Simulation summary

formula	case	functional	remark	standard deviation of the whole ESR pattern from In, Ga and H hyperfine splittings [mT]	standard deviation of the whole ESR pattern from In, Ga and H hyperfine splittings (without the nucleus that adds most) [mT]	participation ratio of the spin (as a share of a cell of about 170 atoms)
Ga-Zn-O in the amorphous phase (Ga:Zn at. ratio 2:1)	O vacancy holding one H (charge 0; as H on metal; the missing O was bonded to 2 Ga and 1 Zn; nearest metals Zn at 1.7 Å, Ga at 2.1 Å, Ga at 2.5 Å, Ga at 3.0 Å and Ga at 3.2 Å)	HSE06 on r2SCAN geometries	not checked against measurements; a learned potential made the glass; it may ionize in a larger cell; this form is never the stable one in HSE06	122.8	2.5	0.022